Computed values

1. LaRhPtSn₂ (P4/nmm): r²SCAN maximum ρλ over the transport axes 77.1 ×10⁻¹⁶ Ω m²
2. RaHg₄ (I4/mmm): r²SCAN maximum ρλ over the transport axes 24.3 ×10⁻¹⁶ Ω m²
3. La5Pd2Al3 (Cmcm): r²SCAN maximum ρλ over the transport axes 42.0 ×10⁻¹⁶ Ω m²
4. Y₃In (Immm): r²SCAN maximum ρλ over the transport axes 20.6 ×10⁻¹⁶ Ω m²
5. YMg₃Cu (Cmmm): r²SCAN maximum ρλ over the transport axes 28.6 ×10⁻¹⁶ Ω m²
6. CaHf4Pd5 (P4/mmm): r²SCAN maximum ρλ over the transport axes 16.2 ×10⁻¹⁶ Ω m²
7. CaLa₄Pt₄ (I4/m): r²SCAN maximum ρλ over the transport axes 26.7 ×10⁻¹⁶ Ω m²
8. MnIrSb₆ (C2/m): r2SCAN+rVV10 maximum ρλ over the transport axes 48.3 ×10⁻¹⁶ Ω m²